DFT results

We ran r²SCAN on N on O's site near the interface of amorphous Al2O3 on amorphous InGaZnO4 (2.7 Å into the amorphous InGaZnO4 from interface 2, at a site bonded to 1 Ga + 2 In + 1 Zn, Fermi level at the VBM of amorphous InGaZnO4, against N2 molecules and O2 molecules) (remark: one site in one model; a nearby site is lower; a lower state of another sort isn't counted; includes a wider rearrangement of the stack; an unsure charge correction; not checked against measurements) and found that its E_f (q = +3) is 1.16 eV.

When acac adsorbed on Al/Cu-terminated θ-CuAl2(101) (acac: acetylacetonate) is calculated with r²SCAN+rVV10//rev-vdW-DF2 (remark: the same calculation in rev-vdW-DF2 missed its lab check), the ΔE_form with CH4, H2O and H2 gases as the energy reference is 3.88 eV.

When an interface-adjacent O vacancy for o-Hf0.5Zr0.5O2(100) on a-Al2O3 (0.7 Å into the amorphous Al2O3 from interface 1, at a site bonded to 2 Al + 1 Hf, Fermi level at the VBM of orthorhombic Hf0.5Zr0.5O2, against O2 molecules) is calculated with HISS (remark: one site in one model; a lower structure may be missing; not checked against measurements), the E_f (q = +2) is -3.66 eV.

When incoming H atom adsorbed on Mo(110) with 12.5 CO per nm² already on the surface (surface cell area 1.12 nm²) is calculated with r²SCAN+rVV10//rev-vdW-DF2 (remark: the same calculation in rev-vdW-DF2 missed its lab check on clean surfaces), the ΔEf (vs. H2(g)) is -0.81 eV and the adsorption energy penalty vs. the clean surface (positive = weaker binding) is 0.00 eV.